Pt<sub>2</sub>SSe in No. 115, neutral selenium monovacancy, supercell of 32 atoms | r2SCAN meta-GGA | mean outward displacement of first-shell atoms from the defect site: -0.100 Å | maximum change in position of a host atom: 0.125 Å